formula; space group; case; functional; remark; specific surface energy [J/m²]
(001) CoGeTe surface; Pbca; 11.0 Å thick film; r2SCAN; -; 0.76
(010) Ni4PtCo2 surface; Imm2; 8.7 Å thick film; r2SCAN; doubtful: it includes the strain energy of another functional's geometry; 2.38
PtPd2Cu; Cmcm; (110) surface, 10.8 Å film; PBEsol; -; 2.20
(11-20) CsClF6 surface; R-3m; 8.6 Å thick film; r2SCAN; -; 0.13